First-principles data

1. V9Ti2Re intermetallic (Cmmm, #65): HSE03 calculated band gap 0.00 eV
2. nickel copper antimonide (Ni2CuSb) (Fm-3m, #225): BEEF-vdW calculated band gap 0.00 eV
3. Cr3Pd2 intermetallic (Fmmm, #69): HISS calculated band gap 0.00 eV
4. CsGaAsH (P3m1, #156), in the unit cell of CsGaPH: M06 calculated band gap 2.57 eV
5. MoSbBi (I4/mmm): HISS calculated band gap 0.00 eV
6. Mg3Zn2O5 (I4/mmm), +3.6% shear strain between [001] and [100]: HSE06 hybrid DFT calculated band gap 4.00 eV
7. CaMgTl2BrCl5 (P1, #1): DFT-LDA (remark: doubtful) calculated band gap 3.46 eV
8. mercury zinc cadmium selenide (HgZnCdSe3) (Cc, #9): HSE06 hybrid DFT calculated band gap 1.10 eV